[HSE06] MgLa3Al (Cmcm), (001) surface, 8.2 Å film: density of states within about 0.2 eV of the Fermi level = 0.819 states/eV per atom